Simulation summary

formula; symmetry; theory; average distance from the In site to its 14 nearest neighbors [Å]
MgIn₂SiTeSe₃; No. 8; DFT (PBEsol); 3.579